{"formula": "tetragonal LaYNi2B2N2", "sg": "P4mm", "xc": "r2SCAN", "field gradient Vzz (La) [×10²¹ V/m²]": 1.54, "field gradient's asymmetry (La)": 0.00, "quadrupole coupling size (La) [MHz]": 7.67, "highest NQR line (La) [MHz]": 1.64, "field gradient Vzz (Y) [×10²¹ V/m²]": -3.31, "field gradient's asymmetry (Y)": 0.00}
{"formula": "monoclinic SrPdP6", "sg": "C2/m", "xc": "r2SCAN shifted to the HSE06 gap", "theoretical onset above band gap [eV]": 0.26, "onset of direct absorption at 10 per μm [eV]": 1.12, "direct absorption at 589 nm [per μm]": 17, "efficiency of an ideal solar cell 0.5 μm thick by direct absorption [%]": 13.2}